Computed values

Formula & Space group & Theory & Result \\
\hline
LiHF$_2$ & R-3m & PBEsol & second-order elastic constant C$_{33}$ 207.9 GPa; second-order elastic constant C$_{44}$ 7.90 GPa; Hill-averaged Poisson ratio 0.325 \\
CaTiH$_4$ & R-3m & HISS & second-order elastic constant C$_{33}$ 200.8 GPa; second-order elastic constant C$_{44}$ 68.12 GPa; Hill-averaged Poisson ratio 0.216; polycrystalline P-wave velocity 7.868 km/s; polycrystalline transverse sound velocity 4.737 km/s; Debye temperature from elastic wave velocities 743.3 K \\